formula; symmetry; system; functional; result
ordered W0.25Mo0.75C; P-6m2; -; r2SCAN+D3(BJ)-ATM; atomic volume 10.3 A^3/atom
Mg-Ta-Co compound MgTaCo2; P4/mmm; +0.8% biaxial strain parallel to (001); LDA; magnetic moment per atom 0.07 μB per atom